[WC] ordered Cs0.5Rb2.5AuBr2 (C2/m, #12): theoretical band gap = 3.29 eV